First-principles data

Crystal  Symmetry  Case  Method  Remark  Bulk modulus [GPa]
CaCrBr6  R-3  -  DFT (PBEsol)  -  26
trigonal TiW3S7Te  P3m1, No. 156  -  rVV10  -  55
cubic Ti-Pt-Pb compound TiPtPb  F-43m, No. 216  -  vdW-DF3-opt2  -  131
rhombohedral RaSnH6 (radium tin hydride)  R-3, No. 148  -  DFT (PBEsol)  -  31
trigonal TiGe2O6  P-31m, No. 162  -  DFT (PBEsol)  -  233
Si3Bi4  P-43m  -  DFT (PBEsol)  -  43
cubic magnesium polonide  F-43m, No. 216  -  r2SCAN meta-GGA  -  32
tetragonal La2Pt5Si2 (lanthanum platinum silicide)  P4/mmm, No. 123  -  DFT (PBEsol)  -  143
tetragonal ordered Mg0.5Cd0.5Se  P-4m2, No. 115  -  HSE06 hybrid DFT  -  49
orthorhombic RuPd4IrSi3 (ruthenium palladium iridium silicide)  Amm2, No. 38  -  MACE-MPA-0 (machine-learned potential)  -  199
Ti4PAsSb2  P2/m  -  PET-OMAD-S (machine-learned potential)  -  110
rhombohedral Hf2BiN (hafnium bismuth nitride)  R3m, No. 160  -  PET-OMAD-S (machine-learned potential)  -  132
Cr2NiAg  P4/mmm  -  r2SCAN meta-GGA  -  110
orthorhombic CsY2Br7 (cesium yttrium bromide)  Cmmm, No. 65  -  SevenNet-l3i5 (machine-learned potential)  -  24
Y3PtZn2  P-3m1  -  SevenNet-0 (machine-learned potential)  -  79
trigonal AlPGeS  P3m1, No. 156  lattice parameters set to AlPSiS values  PET-OMAD-S+D3(BJ) (machine-learned potential)  -  59
orthorhombic Cu2ZnPbS4 (copper zinc lead sulfide)  Ama2, No. 40  -  MACE-MPA-0 (machine-learned potential)  -  58
Ni6PtPd  Fm-3m  -  EAM (force field)  -  195
tetragonal CdZn2HgTe4 (cadmium zinc mercury telluride)  I-4, No. 82  -  Stillinger-Weber (force field)  -  48
monoclinic TiPtRu2Si4 (titanium platinum ruthenium silicide)  Pm, No. 6  -  MACE-MPA-0 (machine-learned potential)  -  160
trigonal Pt-Al-Ni compound PtAlNi  P3m1, No. 156  -  SevenNet-0 (machine-learned potential)  -  181
tetragonal LaFe2Zn2C (lanthanum iron zinc carbide)  P4/mmm, No. 123  -  PET-OMat-S (machine-learned potential)  doubtful: the cell is unstable against strain in DFT  111
trigonal SnZnS2 (tin zinc sulfide)  P-3m1, No. 164  -  PET-OMat-S (machine-learned potential)  -  64
orthorhombic Hf2SiGeO8  Cmmm, No. 65  -  r2SCAN meta-GGA  -  256
cubic PdPt3Si8 (palladium platinum silicide)  Pm-3m, No. 221  -  SevenNet-l3i5 (machine-learned potential)  -  157
tetragonal Cs2SnCl4I2  I4/mmm, No. 139  -  BEEF-vdW  -  10
hexagonal Cr3AlN2 (chromium aluminum nitride)  P6_3/mmc, No. 194  lattice parameters set to Ti3AlN2 values  SevenNet-l3i5 (machine-learned potential)  -  148
orthorhombic Gd-Zn-Ga compound Gd9ZnGa2  Cmmm, No. 65  -  SevenNet-0 (machine-learned potential)  -  42
MoMg6  Fm-3m  -  EAM (force field)  -  52
rhombohedral In2Ga3Al2As7 (indium gallium aluminum arsenide)  R3m, No. 160  -  PET-OMat-S (machine-learned potential)  -  57
rhombohedral AuInO2 (gold indium oxide)  R-3m, No. 166  -  MACE-MPA-0 (machine-learned potential)  -  108
MgHg2ZnTe4  Pmm2  -  PET-OMAD-S (machine-learned potential)  -  41